CrTiNbO6 (P-421m) was studied in HSE, where its theoretical electronic band gap equals 3.3 eV.

the rubidium mercury germanide Rb$_2$HgGe (C2/m) was studied in HSE, where its theoretical electronic band gap equals 0.4 eV.

Within HSE, MgY$_3$As$_3$Te (I$\bar{4}$3m) (remark: without spin-orbit coupling) is found to have a theoretical electronic band gap of 0.2 eV.

Within r²SCAN, the Fe-Co-Au compound Fe$_8$Co$_3$Au (P4/mmm) is found to have a theoretical electronic band gap of 0.0 eV.

SnSbSeSF (C2/m) was studied in HSE06+D3, where its theoretical electronic band gap equals 1.2 eV.

Within HSEsol, the mercury beryllium telluride HgBe$_4$Te$_5$ (I$\bar{4}$) is found to have a theoretical electronic band gap of 2.5 eV.

NdAsSe (Imm2) was studied in HSE (remark: 4f levels left out), where its theoretical electronic band gap equals 0.4 eV.

Lu2O3 (R-3c) was studied in HSE, where its theoretical electronic band gap equals 5.9 eV. When Lu2O3 (cubic, Ia-3) is measured, the band gap is 5.8 eV.

Within HSE, AlLaTeO$_6$ (P312) is found to have a theoretical electronic band gap of 5.6 eV.

ZrCoSb (P-62m) was studied in r²SCAN, where its theoretical electronic band gap equals 0.0 eV.

Ti4InC3 (P63/mmc) was studied in r²SCAN, where its theoretical electronic band gap equals 0.0 eV.

Within HSE, TcF4 (I4/mmm) is found to have a theoretical electronic band gap of 2.6 eV.

NbReSe4 (Pmma) was studied in HSE06+D3, where its theoretical electronic band gap equals 0.8 eV.

the zirconium tantalum nitride ZrTa$_2$N (P4/nmm) was studied in r²SCAN, where its theoretical electronic band gap equals 0.0 eV.

Within HSE, the barium palladium arsenide Ba$_4$PdAs$_2$ (I$\bar{4}$2d) is found to have a theoretical electronic band gap of 0.9 eV.

CdAg$_2$SiO$_4$ (I$\bar{4}$) was studied in HSE, where its theoretical electronic band gap equals 1.2 eV.